Simulation summary

Task: estimate the r²SCAN with HSE06 band edges result for the point defect V_Se in LiTbSe₂ (lithium terbium selenide) (No. 166) (optimal growth conditions for forming the defect).
Answer: E_f(q = +2, EF = E_VBM) -2.07 eV

Q: What does r²SCAN with HSE06 band edges give for the point defect Znᵢ in CaZn₂As₂ (calcium zinc arsenide) (No. 164) (optimal growth conditions for forming the defect) (remark: further charges may be stable)?
A: The E_f(q = +2, EF = E_VBM) is 1.56 eV, the E_f(q = +1, EF = E_VBM) is 1.75 eV and the E_f(q = 0, EF = E_VBM) is 2.27 eV.

Task: estimate the r²SCAN with HSE06 band edges result for the point defect Eu_Zr in Zr₅Ti₇O₂₄ (zirconium titanium oxide) (No. 7) (2a site (0.78, 0.25, 0.72), most favorable growth conditions for the defect) (remark: further charges may be stable).
Answer: E_f(q = +2, EF = E_VBM) 0.07 eV, E_f(q = +1, EF = E_VBM) 0.89 eV, E_f(q = 0, EF = E_VBM) 1.72 eV, E_f(q = -1, EF = E_VBM) 2.64 eV and E_f(q = -2, EF = E_VBM) 6.26 eV

Task: estimate the r²SCAN with HSE06 band edges result for the point defect Ruᵢ in LiMg₂RuH₇ (lithium magnesium ruthenium hydride) (No. 194) (host decomposition products as atomic reservoirs).
Answer: E_f(q = +4, EF = E_VBM) -6.62 eV, E_f(q = +3, EF = E_VBM) -4.09 eV, E_f(q = +2, EF = E_VBM) -2.73 eV, E_f(q = +1, EF = E_VBM) 0.05 eV, E_f(q = 0, EF = E_VBM) 3.36 eV and E_f(q = -1, EF = E_VBM) 7.27 eV

Task: estimate the r²SCAN with HSE06 band edges result for the point defect Hᵢ in Bi₃InMo₂O₁₂ (bismuth indium molybdenum oxide) (No. 15) (optimal growth conditions for forming the defect).
Answer: E_f(q = +1, EF = E_VBM) -1.78 eV, E_f(q = 0, EF = E_VBM) 1.21 eV and E_f(q = -1, EF = E_VBM) 4.97 eV

Task: estimate the r²SCAN with HSE06 band edges result for the point defect Mg_La in Ba₂LaTaO₆ (barium lanthanum tantalum oxide) (No. 12) (optimal growth conditions for forming the defect).
Answer: E_f(q = +1, EF = E_VBM) 1.08 eV, E_f(q = 0, EF = E_VBM) 1.77 eV and E_f(q = -1, EF = E_VBM) 2.92 eV

Q: What does r²SCAN with HSE06 band edges give for Cl on O's site in tetragonal scheelite BiVO4 (I41/a) (in the growth that favours it most)?
A: The E_f(q = +1, EF = E_VBM) is -0.57 eV and the E_f(q = 0, EF = E_VBM) is 1.66 eV.

Task: estimate the r²SCAN with HSE06 band edges result for interstitial O in Nb2O2(Se2O5)(SeO3)2 (Pc) (in the growth that favours it most) (remark: further charges may be stable).
Answer: E_f(q = 0, EF = E_VBM) 1.81 eV and E_f(q = -2, EF = E_VBM) 6.12 eV